Simulation summary

Q: What does r2SCAN give for Oᵢ migration in Re (rhenium) (P6₃/mmc, no. 194) (at the highest-energy saddle point for 3D diffusion, O coordinated by 4 Re)?
A: The minimum O-Re distance is 1.92 Å, the O offset from the nearest ideal Re position is 1.56 Å and the O jump distance is 1.64 Å.

Task: estimate the r²SCAN+rVV10 result for the band of the O-H stretch of weakly hydrogen-bonded OH bonded to Si (the higher in wavenumber of 2 such; 3 modes per cell) at the reacting site before the step O-H* + MoOCl4 → O-MoOCl3* + HCl on (101)-oriented alpha-cristobalite SiO₂ with 4.9 Q3 Si-OH surface sites per nm² (1.6 nm² surface cell) (remark: such values missed their lab check in r2SCAN+rVV10; rough for a hydrogen-bonded group).
Answer: fundamental frequency in the Morse oscillator model 3582 cm-1

Task: estimate the ωB97X-D3(BJ) result for the entrance-channel complex of the gas-phase W(CO)₅ + HF → WHF(CO)₅ oxidative addition (singlet state).
Answer: scissile F–H bond distance 0.93 Å, Mayer bond order of the reaction's scissile F–H bond 0.93, r(W–F) for the bond made in the reaction 2.44 Å, W-F Mayer bond order (bond formed by the reaction) 0.17, r(W–H) for the bond made in the reaction 2.92 Å and W-H Mayer bond order (bond formed by the reaction) 0.00

Q: What does r2SCAN give for SiGe (space group F-43m) doped with 7.3×10²⁰ cm⁻³ Mg occupying 3.12% of the Ge sublattice (ordered alloy phase, periodic dopants in the neutral charge state, undoped r2SCAN lattice vectors, spin-orbit effects omitted) (remark: not checked against measurements; its carriers are neither clearly free nor bound)?
A: The height of the L valley above the bottom of the conduction band in the pure host is 0.421 eV and the doping-induced shift of the L valley relative to the conduction band edge is 0.017 eV.

Q: What does rev-vdW-DF2 give for the band of the antisymmetric deformation of CH3 bonded to C (2 modes per cell) at the reacting site before the step O-H* + O-ZnEt* → (O)2Zn* + C2H6 (earlier: ZnEt2 binds at O-H and loses Et as C2H6) on a-InGaZnO₄ with 6.9 surface OH sites per nm² (1.2 nm² surface cell) (remark: such values missed their lab check in r2SCAN+rVV10; one small patch, and a learned potential made the glass)?
A: The intensity-weighted mean harmonic frequency is 1444 cm-1.

Q: What does optB88-vdW//rev-vdW-DF2 give for the reaction SiH3N(CH3)2* → N(CH3)2* + SiH3* on Ni-terminated δ-Ni2Si(100) (axes b < a < c) precovered with 5.7 CO per nm² (supercell area of 1.05 nm²) (remark: the same calculation in rev-vdW-DF2 missed its lab check on clean surfaces' barriers; the layer rearranges into a higher form than its reference, and a lower one may exist; an adsorbed state may be short-lived; it may split as it lands; only an estimate, as no saddle converged)?
A: The intrinsic activation energy of the surface step, from the adsorbed reactant is 0.86 eV.

Q: What does r²SCAN+rVV10 give for the band of the Si-O stretch of O bonded to Hf and Si (mixed with the Hf-O stretch of O bonded to Hf and Si; one mode per cell) at the reacting site before the step O-H* + O-HfCl3* → (O)2HfCl2* + HCl (earlier: HfCl4 binds at O-H and loses Cl as HCl) on (OH + H)/Si(100)-(2×1) with one pair on every dimer and all pairs oriented alike along the row (1.2 nm² surface cell) (remark: not checked against measurements)?
A: The infrared intensity per cell for polarization perpendicular to the surface is 170 km/mol.

Q: What does transition-state theory on rev-vdW-DF2//r²SCAN+rVV10 give for the etch step *OH + *OH → *O + H2O(g) (H2O forming from OH and a neighbouring OH; once the site has reacted with 2 HF) on pristine bixbyite In₂O₃(111) (cell area 1.78 nm²) (remark: not checked against measurements; the initial surface may have a lower form; the products lie above the transition state)?
A: The log10(k/s⁻¹) for barrier crossing at 25 °C is -9.0, the log10(k/s⁻¹) for barrier crossing at 250 °C is 0.4 and the log10(k/s⁻¹) for barrier crossing at 600 °C is 5.4.

Task: estimate the r²SCAN+rVV10//rev-vdW-DF2 result for the reaction Co(tmeda)Cl2* → Co(CH3N(CH2)CH2CH2N(CH3)CH3)Cl2* + H* on Si-terminated CoSi2(111) precovered with 16.1 Si per nm² (1.49 nm² cell, tmeda: tetramethylethylenediamine) (remark: the same calculation in rev-vdW-DF2 missed its lab check on clean surfaces' barriers; only an estimate, as no saddle converged; a reactant or product has no intact minimum).
Answer: E_a,app (from the gas-phase reactant) -0.02 eV

Q: What does r²SCAN with semicore states give for an O atom (bonded to 2 In and 2 Zn at 2.05 to 2.18 Å) in amorphous In-Zn oxide (In:Zn = 5:1) (defect-free, quenched sample 6) (remark: such values missed their lab check; a learned potential made the glass)?
A: The electric quadrupole coupling constant C_Q of the O-17 nucleus is -1.72 MHz.

Task: estimate the r2SCAN result for interstitial hydrogen in amorphous indium gallium tin oxide (In:Ga:Sn = 4:1:1) (charge state -1, H bonded to two In atoms (1.84 and 1.94 Å), closest O 2.50 Å away from H) (remark: a learned potential made the glass; this method's wavenumbers just missed their lab check).
Answer: wavenumber of the stiffest harmonic H mode 1467 cm-1 and Bader atomic charge of H -0.42 e

Task: estimate the BEEF-vdW on rev-vdW-DF2 geometries result for an ordered monolayer of the phosphonic acid C10H6F17O3P (R-PO(OH)2 → RPO3H* + H*, R = 1H,1H,2H,2H-perfluorodecyl, H* on a surface anion) on pristine m-ZrO₂(001) (grafting density 1.86 molecules/nm², 1 per simulation cell) (remark: this kind of calculation missed its lab check; such changes were mostly too negative; the surface may rebuild to a lower form; protons moved, so the layer isn't quite the equation's product; includes a rearrangement of the surface; the reference surface relaxed to a lower form).
Answer: Φ_coated − Φ_uncoated (step in E_vac at zero band bending) -0.53 eV

Q: What does r2SCAN give for the recoil ejection of O from the surface of monolayer of MoS2, then modified (S replaced by 2 O: 2.9 per nm²) (kick along the outward normal to the O atom, which has 1 O-Mo bond to the surface and is outermost, 1.40 nm² cell at 0 K)?
A: The O–Mo distance (bond to the surface, before recoil) is 1.69 Å, the atoms-in-molecules (AIM) charge on the kicked O before the impulse is -0.64 e and the mean Bader charge on the bonded Mo neighbors before the kick is 2.11 e.

Task: estimate the r2SCAN result for NiSi₂ (nickel disilicide) (Fm3̄m, no. 225) (C1 (fluorite) structure, fully relaxed tensile deformation in the [110] direction).
Answer: transverse strain along [001] at 15% tensile strain -6.1 %

Q: What does ωB97M-V//ωB97X-D3(BJ) give for the reactant complex of the gas-phase oxidative addition CoH(PF3)3 + CH3CH2I → CoH(C2H5)I(PF3)3 (singlet) (remark: not checked against measurements)?
A: The 298 K enthalpy referenced to the isolated reactants is -102.1 kJ mol⁻¹.

Q: What does HSE06 give for Ge on Al's site next to Zr on Al's site in alpha-Al2O3 (R-3c) (charge +1, spin 1/2, about C3 symmetry, nucleus: Al with 6 O at 1.82 to 2.03 Å, 3.76 Å from the atom with the most spin, mean of 3 alike) (remark: this charge is never the stable one; the isotropic part lacks core polarization)?
A: The isotropic hyperfine parameter a for ²⁷Al is 8.05 MHz and the ²⁷Al dipolar hyperfine coupling b (A_∥ = a_iso + 2b) is 0.93 MHz.